Simulation summary

CGeSi in P3m1, at 3 GPa
functional: r2SCAN+SOC
electronic density of states near the Fermi level (within about 0.2 eV): 0.172 states/eV per atom